Calculated properties

- inward diffusion of H at the Ir(111) surface, the most weakly bound atom of an adsorbed layer of 15.5 H atoms/nm² (9 per cell), with the others left on the surface, from its most stable site up to 2.15 Å deep to that 2.15 to 4.3 Å deep, no tunneling: rev-vdW-DF2 + harmonic transition-state theory (remark: not checked against measurements) log₁₀ rate constant (s⁻¹) at 200 °C 6.7, log₁₀ rate constant (s⁻¹) at 300 °C 7.8, log₁₀ rate constant (s⁻¹) at 400 °C 8.6
- C migration (outward) at NiSi<sub>2</sub>(111) (Si termination), areal density 2.0 C atoms/nm², from the strongest binding site no more than 2.58 Å below the surface to the strongest one on it: rev-vdW-DF2 + harmonic transition-state theory (remark: not checked against measurements) log₁₀ rate constant (s⁻¹) at 200 °C 9.3, log₁₀ rate constant (s⁻¹) at 300 °C 9.9, log₁₀ rate constant (s⁻¹) at 400 °C 10.4
- organosilicate glass (SiCOH) with CH2 as a quarter of its bridges (modelled as Si32C16O48H32), reaction Si-C + HCl → Si-Cl + H-C of one molecule with one Si-C bond, at one 1.87 Å bond picked for a low transition state, with the attacked Si bonded to 2 O and 2 C, and the leaving C to 2 H and 2 Si at angles of 108°, 108° and 120° to the bond: transition-state theory on r2SCAN+rVV10 (remark: not checked against measurements; the glass is a bond-switching model; may be several orders of magnitude too high; no tunnelling or back reaction) log₁₀ k (k in s⁻¹, from the reactant complex, 25 °C) -11.4, reaction rate per bond at 25 °C in equilibrium with a gas reservoir at 1 bar (log10 of the value in s⁻¹) -13.9
- gas-phase reaction Al(CH3CH(CH3)O)I2 → Al(CH3)I2 + CH3CHO: transition-state theory on PBE0-D3(BJ) with Lindemann falloff (remark: the same calculation in ωB97M-V missed its lab check on main-group rates; the saddle lies below the separated products) log10(k<sub>uni</sub>/s⁻¹) at 300 °C, 100 Pa N<sub>2</sub> buffer gas 0.3
- gas-phase reaction Si2H6 → SiH3SiH + H2: transition-state theory on r2SCAN-D4//PBE0-D3(BJ) with Lindemann falloff (remark: the same calculation in ωB97M-V missed its lab check on main-group rates; the saddle lies below the separated products; the program warned about an electronic state) log10(k<sub>uni</sub>/s⁻¹) at 300 °C, 100 Pa N<sub>2</sub> buffer gas -5.7
- out-diffusion of hydrogen at the (111) face of copper, initial state: most stable subsurface site down to 2.15 Å, final state: most stable surface site, 2.0 H atoms nm⁻², tunneling excluded: r2SCAN+rVV10 + harmonic transition-state theory on rescaled rev-vdW-DF2 geometries and vibrations log₁₀ rate constant (s⁻¹) at 200 °C 12.0, log₁₀ rate constant (s⁻¹) at 300 °C 12.2, log₁₀ rate constant (s⁻¹) at 400 °C 12.3
- the gas-phase reaction Al(dmap)Cl2 → Al(CH3)Cl2 + CH3N(CH3)CH2CHO, dmap: 1-dimethylamino-2-propoxide: transition-state theory on PBE0-D3(BJ) with Lindemann falloff (remark: the same calculation in ωB97M-V missed its lab check on main-group rates; the saddle lies below the separated products) log10(k<sub>uni</sub>/s⁻¹) at 300 °C, 100 Pa N<sub>2</sub> buffer gas -12.4
- amorphous SiCN:H dielectric whose H atomic fraction is 39% (represented by Si<sub>36</sub>N<sub>22</sub>C<sub>28</sub>H<sub>54</sub>), reaction Si-N + CH3OH → Si-OCH3 + H-N of one molecule with one Si-N bond, one Si–N bond (1.77 Å) selected for a low-lying TS, with 2 N and 2 C on the attacked Si, and 1 H and 2 Si on the leaving N, whose other bonds make angles of 116° and 118° with it: transition-state theory on r2SCAN+rVV10 (remark: not checked against measurements; the glass is a bond-switching model; may be several orders of magnitude too high; the attacked bond doesn't fully break; no tunnelling or back reaction) log₁₀ k (k in s⁻¹, from the reactant complex, 25 °C) -2.7, reaction rate per bond at 25 °C in equilibrium with a gas reservoir at 1 bar (log10 of the value in s⁻¹) -2.7
- C diffusion into the Ru(0001) surface, 1.7 × 10¹⁴ C atoms/cm², from the preferred adsorption site to the preferred site up to 2.15 Å below the surface: r2SCAN+rVV10 + harmonic transition-state theory on rescaled rev-vdW-DF2 geometries and vibrations log₁₀ rate constant (s⁻¹) at 200 °C -5.1, log₁₀ rate constant (s⁻¹) at 300 °C -2.0, log₁₀ rate constant (s⁻¹) at 400 °C 0.2
- gas-phase reaction SiHBr3 → SiBr2 + HBr: transition-state theory on PBE0-D3(BJ) with Lindemann falloff (remark: the same calculation in ωB97M-V missed its lab check on main-group rates) log10(k<sub>uni</sub>/s⁻¹) at 300 °C, 100 Pa N<sub>2</sub> buffer gas -8.2
- B penetration into Al<sub>3</sub>Sc(111) (Al/Sc termination), 1.1 B nm⁻², initial state: lowest-energy site ≤ 2.15 Å deep, final state: lowest-energy site 2.15–4.3 Å deep: r2SCAN+rVV10 + harmonic transition-state theory on rescaled rev-vdW-DF2 geometries and vibrations (remark: not checked against measurements; a host atom moved far off its site) log₁₀ rate constant (s⁻¹) at 200 °C -10.4, log₁₀ rate constant (s⁻¹) at 300 °C -6.4, log₁₀ rate constant (s⁻¹) at 400 °C -3.6
- amorphous carbon-doped silicon oxide (SiCOH) with a methyl/Si molar ratio of two thirds (represented by Si<sub>27</sub>C<sub>18</sub>O<sub>45</sub>H<sub>54</sub>), reaction Si-CH3 + HF → Si-F + CH4 of one molecule with one Si-CH3 bond, one site picked for a low-lying TS, d(Si–C) = 1.83 Å, attacked Si bound to 3 O + 1 C, leaving C to 3 H + 1 Si, ∠Si–C–X = 109°, 110°, 113°: transition-state theory on r2SCAN+rVV10 (remark: not checked against measurements; the glass is a bond-switching model; may be several orders of magnitude too high; no tunnelling or back reaction) log₁₀ k (k in s⁻¹, from the reactant complex, 25 °C) -15.8, reaction rate per bond at 25 °C in equilibrium with a gas reservoir at 1 bar (log10 of the value in s⁻¹) -16.4